First-principles data

## SiMe4 adsorbed on α-cristobalite SiO2(101) with 2.4 OSiMe3 and 2.4 OH per nm², coverage 0.61 per nm², intact
rev-vdW-DF2//r²SCAN+rVV10 results
remark: not checked against measurements; distant slab atoms move, so it may depend on the cell's size; one of several forms of this termination
adsorption energy E$_{ads}$ (negative = exothermic): -0.32 eV

## Cr(CO)$_{6}$ on an a-HfO$_{2}$ surface with an OH density of 6.7 nm⁻², coverage 0.84 per nm², intact
HSE06-D3//r²SCAN+rVV10 results
remark: not checked against measurements; one small patch, and a learned potential made the glass
adsorption energy E$_{ads}$ (negative = exothermic): -0.94 eV

## InMe3 adsorbed on Si(100)-(2×1), with one Cl on each dimer atom, coverage 0.85 per nm², intact
rev-vdW-DF2//r²SCAN+rVV10 results
remark: not checked against measurements; at best metastable, as a reacted form is lower in r2SCAN+rVV10
adsorption energy E$_{ads}$ (negative = exothermic): -0.36 eV

## MoOCl4 adsorbed on amorphous Al2O3 with 7.2 OH per nm², coverage 0.90 per nm², intact
RPA+rSE@PBEsol//r²SCAN+rVV10 results
remark: not checked against measurements; one small patch, and a learned potential made the glass; the surface is metastable, as it has a lower form
adsorption energy E$_{ads}$ (negative = exothermic): -1.69 eV